First-principles data

| formula | space group | case | functional | remark | result |
|---|---|---|---|---|---|
| wurtzite AlN | P63mc | Pd on Al's site, charge -2, spin 1/2, about Cs symmetry, nucleus: N with 3 Al at 1.82 Å and 1 Pd at 2.15 Å, 2.15 Å from the atom with the most spin | r2SCAN on HSE06 geometries | in a test radical the isotropic part was over 25% off the all-electron value | isotropic ¹⁴N hyperfine coupling a 16.6 MHz; axial ¹⁴N hyperfine coupling b (A∥ = a + 2b) 6.61 MHz |
| h-BN | P63/mmc | N on B's site next to a vacancy of B, at the measured lattice, charge +1, spin 1, about C2v symmetry, nucleus: N with 3 B at 1.42 to 1.44 Å, 2.91 Å from the atom with the most spin, mean of 2 alike | r2SCAN on HSE06 geometries | in a test radical the isotropic part was over 25% off the all-electron value | isotropic ¹⁴N hyperfine coupling a 0.81 MHz; axial ¹⁴N hyperfine coupling b (A∥ = a + 2b) 0.71 MHz |
| wurtzite GaN | P63mc | K on Ga's site, charge -1, spin 1/2, about Cs symmetry, nucleus: N with 4 Ga at 1.93 to 1.96 Å, 2.81 Å from the atom with the most spin, mean of 2 alike | r2SCAN on HSE06 geometries | in a test radical the isotropic part was over 25% off the all-electron value | isotropic ¹⁴N hyperfine coupling a 5.45 MHz; axial ¹⁴N hyperfine coupling b (A∥ = a + 2b) 2.59 MHz |
| beta-Si3N4 | P63/m | Al on Si's site next to B on Si's site, charge -1, spin 1/2, about Cs symmetry, nucleus: N with 1 B at 1.63 Å, 1 Si at 1.78 Å and 1 Al at 1.90 Å, with the most spin | DD-PBE0 on HSE06 geometries | - | isotropic ¹⁴N hyperfine coupling a 29.2 MHz; axial ¹⁴N hyperfine coupling b (A∥ = a + 2b) 38.0 MHz; quadrupole coupling eQVzz/h of ¹⁴N 4.27 MHz; net spin on the atom (in its Voronoi cell) 0.778 electrons |